Simulation summary

CoCr12Nb4Ni3Ta4 (C2/m)
functional: DFT (PBEsol)
average distance between Co and its 6 nearest neighbours: 2.457 Å
average distance between Ni and its 6 nearest neighbours: 2.468 Å